| Crystal | Space group | System | Functional | Remark | Result |
|---|---|---|---|---|---|
| tetragonal NbNiAl2 | P4/mmm | (1 1 0) surface plane, film 10.1 angstroms in thickness | WC | doubtful: it includes the strain energy of another functional's geometry | E_surf 1.94 J/m2 |
| tetragonal Zr3Fe2Au | P4/mmm | (1 0 1) surface plane, film 5.9 angstroms in thickness | DFT (PBEsol) | - | E_surf 2.11 J/m2 |
| trigonal Nb2Se3 | P3m1 | - | HSE06+D3(BJ) | doubtful: it includes the strain energy of another functional's geometry | E_f -0.96 eV/atom |
| TaMoS2Se2 | P2/m | sheet, 1 layer | rev-vdW-DF2 | - | E_f -0.84 eV/atom |
| triclinic BeAg2SnTe3S | P1 | - | DFT (r2SCAN) | - | harmonic mean of the directional hole effective masses 0.259 mₑ; ΔE_mix vs. I-4 BeAg2SnS4 and I-4 BeAg2SnTe4 17.59 meV per atom |
| tetragonal SrAu2Sn2 | P4/nmm | (1 0 0) surface plane, film 7.0 angstroms in thickness | DFT (r2SCAN) | - | E_surf 0.71 J/m2 |
| monoclinic Li2Ba2ThS5 | C2/m | (1 0 0) surface plane, film 12.0 angstroms in thickness | DFT (r2SCAN) | - | E_vac − E_VBM 4.96 eV |
| tetragonal HfFePd6 | P4/mmm | neutral Fe antisite on the Pd site (Fe_Pd) (next to 4 Hf and 8 Pd), relative to the pure elements, supercell of 32 atoms | MACE-MPA-0 (machine-learned potential) | - | formation enthalpy 1.25 eV |
| rhombohedral MnPt3Sb8 | R-3 | (0001) surface plane, film 7.4 angstroms in thickness | DFT (PBEsol) | not the ground state | D(E) averaged from about 0.2 eV below to about 0.2 eV above EF 0.587 states/eV per atom; spin polarization around the Fermi energy -11.18 %; largest atomic spin magnetic moment 2.375 Bohr magnetons |
| tetragonal La2ScGe2 | P4/mbm | (1 0 0) surface plane, film 7.5 angstroms in thickness | HISS+SOC | - | computed band-gap energy 0.00 eV |
| orthorhombic Ir21AlCd2 | Immm | - | hybrid DFT (HSE06) | - | D(E) averaged from about 0.4 eV below to about 0.4 eV above EF 0.592 states/eV per atom |
| orthorhombic Ta3MoSi2 | Fmm2 | neutral Ta-site vacancy (V_Ta) (next to 3 Mo, 4 Si and 8 Ta), relative to the pure elements, supercell of 36 atoms | BEEF-vdW | doubtful: it includes the strain energy of another functional's geometry | formation enthalpy 3.22 eV |